First-principles data

## V_O defect in the vicinity of the interface between Al2O3 and the As-terminated (001) surface of In0.5Ga0.5As, 1.8 Å into the amorphous Al2O3 from interface 1, the upper As-terminated (001) face of In0.5Ga0.5As against Al2O3, total charge +2, reaction: H in the O vacancy + H on a nearby anion → the vacancy + H2
HISS + transition-state theory with a kT/h prefactor results
remark: one path at one site in one model; the H2 is bound to the site; the reactants have a lower arrangement; not checked against measurements
base-10 logarithm of the zero-point-corrected forward rate in s⁻¹ at 125 °C: 7.2
base-10 logarithm of the zero-point-corrected forward rate in s⁻¹ at 400 °C: 9.8

## (0001) surface of β-Si3N4 bearing 6.0 NH2 and 6.0 NH per square nanometer, band of the Si-N stretch of NH bonded to Hf and Si (mixed with the motion of the slab's own bonds; twist of NH2 bonded to Hf and Si; 2 modes per cell) at the reacting site before the step N-Hf(NH2)(NMe2)2* + NH3 → N-Hf(NH2)2(NMe2)* + HNMe2 (earlier: Hf(NMe2)4 binds at N-H and loses NMe2 as HNMe2, then NH3 replaces the grafted group's NMe2 with NH2, releasing HNMe2), cell covering 1.5 square nanometres
r2SCAN+rVV10 results
bond length averaged over the stretching bonds: 1.697 Å
longitudinal interatomic force constant (Cartesian IFC) of the bond: 21.9 eV/Å²
relative contribution of the named vibration to the band: 35 %

## non-crystalline Ga-Zn oxide of metal composition Ga:Zn = 1:1, O atom (bonded to 1 Ga and 2 Zn; 3.89 Å from the defect) at an O vacancy holding two H (charge +2; as one H on metal and a hydroxyl; the missing O was bonded to 2 Ga and 1 Zn; nearest metals Ga at 1.9 Å, Ga at 1.9 Å, Ga at 3.5 Å, Zn at 3.8 Å and Ga at 3.8 Å)
LAK on r2SCAN geometries results
remark: such values missed their lab check; a learned potential made the glass; includes a lasting rearrangement of the glass
C_Q(¹⁷O): 5.34 MHz

## gas-phase abstraction NbH3Cp2 + CH3 → NbH2Cp2 + CH4
transition-state theory with Eckart tunneling on ωB97M-V//ωB97X-D3(BJ) results
remark: not checked against measurements
log10 k at 100 °C (high-pressure limit, k in cm³ molecule⁻¹ s⁻¹): -13.6
log10 k at 200 °C (high-pressure limit, k in cm³ molecule⁻¹ s⁻¹): -13.4
log10 k at 300 °C (high-pressure limit, k in cm³ molecule⁻¹ s⁻¹): -13.2
log10 k at 400 °C (high-pressure limit, k in cm³ molecule⁻¹ s⁻¹): -13.0